Interstitial Re in diamond cubic Si [Fd-3m] (charge 0, spin 1/2, about D2 symmetry, nucleus: Si with 4 Si at 2.35 to 2.36 Å, 4.5 Å from the atom with the most spin, mean of 4 alike, the higher in axial coupling's size of 2 such) was studied in HSE06 (remark: the isotropic part lacks core polarization), where its isotropic ²⁹Si hyperfine coupling a equals -23.9 MHz and its axial ²⁹Si hyperfine coupling b (A∥ = a + 2b) equals -0.70 MHz.
Within DD-PBE0 on HSE06 geometries, the Al$_{\mathrm{Si}}$–Si$_{\mathrm{C}}$ center in 4H-silicon carbide (4H polytype, charge 0, spin 1/2, on the quasi-cubic site of C and the quasi-cubic site of Si, about C3v symmetry, nucleus: Si with 4 C at 1.87 to 1.92 Å, 4.73 Å from the atom with the most spin, mean of 3 alike) (remark: the isotropic part lacks core polarization) is found to have an isotropic ²⁹Si hyperfine coupling a of -10.9 MHz and an axial ²⁹Si hyperfine coupling b (A∥ = a + 2b) of -2.51 MHz.